| Compound | Case | Functional | Remark | Energy relative to AbBcA BcAaB stacking [meV per unit cell] |
|---|---|---|---|---|
| bilayer of α-In2Se3-type In2S3 (fourfold side up) on α-In2Se3-type In2S3 (fourfold side down) in AbBcA CaBbC stacking | sites labeled bottom to top, uppercase for anions and lowercase for cations | HSE06-D3(BJ) on r2SCAN+rVV10 geometries | not checked against measurements; sensitive to the layer spacing, which this method didn't relax | 4.28 |